Computed values

| Formula | Space group | Case | Theory | Result |
|---|---|---|---|---|
| intermetallic LaRhIn5 | #123 | (100) surface plane, terminated by half a plane of In over LaRhIn2 | r²SCAN | shift of the outer In atoms toward the vacuum, relative to the slab midplane -0.08 Å |
| tantalum iron boride Ta2FeB2 | #127 | (100) surface plane, terminated by half a plane of Fe over B | r²SCAN | shift of the outer Fe atoms toward the vacuum, relative to the slab midplane -0.10 Å |
| intermetallic W2Ga5 | #127 | (201) surface plane, terminated by half a plane of Ga over WGa | r²SCAN | shift of the outer Ga atoms toward the vacuum, relative to the slab midplane -0.04 Å |
| barium platinum oxide BaPt2O6 | #162 | (0001) surface plane, terminated by half a plane of Ba over 3 O | r²SCAN | shift of the outer Ba atoms toward the vacuum, relative to the slab midplane -0.45 Å |
| magnesium indium aluminum fluoride MgInAlF6 | #149 | (0001) surface plane, terminated by half a plane of In over 3 F | r²SCAN | shift of the outer In atoms toward the vacuum, relative to the slab midplane -0.44 Å |
| Sr2MgBiSb | Cmc21 | (130) surface, ending in Sr over Mg | r2SCAN+rVV10 | shift of the outer Sr atoms toward the vacuum, relative to the slab midplane -0.13 Å |
| SrTiSi2O7 | #63 | (010) surface plane, terminated by Sr over 4 O | r²SCAN | shift of the outer Sr atoms toward the vacuum, relative to the slab midplane -0.46 Å |
| SrSbAs | #11 | (100) surface plane, terminated by Sr over Sb | r2SCAN+rVV10 | shift of the outer Sr atoms toward the vacuum, relative to the slab midplane -0.38 Å |